orthorhombic RbMgAuTe₂ (Cmme); DFT (r2SCAN) (remark: doubtful); orientationally averaged effective hole mass (harmonic average): 0.639 mₑ
InAl5N4P2 (Cm), Fe substituting for Al (site 3 of 5), 1 in 15; DFT (PBEsol); DOS within ~0.4 eV of EF: 0.120 states/eV per atom; spin polarization near EF: -45.57 %; cell spin magnetic moment: 3.873 μ_B; maximum local spin moment: 2.992 μ_B